At the one-shot HSE06 on r²SCAN+rVV10 orbitals and geometries level, a freestanding Hf0.5Zr0.5O2 membrane with (001) faces and 6 cation layers, derived from the polar oIII polymorph (Pca2_1) (polar axis ∥ c, alternating Hf/Zr planes, 3 H2O added per face per 26 Å², +/− faces from as-cut P) (remark: the same calculation in r2SCAN+rVV10 missed its lab check; the film left that phase as it relaxed, and what it became depends on the search; rough, as the bare film leaves this phase) shows a [E(slab + n H2O) − E(bare slab) − n E(H2O)]/n of -0.862 eV.